Simulation summary

With RPBE, we obtain for the Cl_Ni substitutional defect at the (101) twin boundary of MnP-type NiSi (with 0.99 solute atoms per square nanometre) (remark: not checked against measurements; a lower structure may exist) a segregation energy relative to the equivalent site in bulk NiSi (negative if bound), most stable site of -2.42 eV.